Computed values

We ran r2SCAN+rVV10 on a CuInP₂S₆-type monolayer of CuInP₂Se₆ (under +4% biaxial strain, homogeneous polarization switching with fixed lattice constants) (remark: not checked against measurements) and found that its switching barrier is 136.49 meV per 10-atom cell.